First-principles data

AM05 predicts that hexagonal scandium gallium aluminum germanide Sc₃GaAl₃Ge₂ (P-62m, hexagonal) has a N(E) within ~0.2 eV of E_F of 0.433 states/eV per atom.

r²SCAN predicts that orthorhombic CSiTa₂ (Imm2, orthorhombic) (on the lattice of W2SiC) has a lowest optical-branch frequency at the BZ center (negative for an imaginary mode) of 120.1 cm^-1.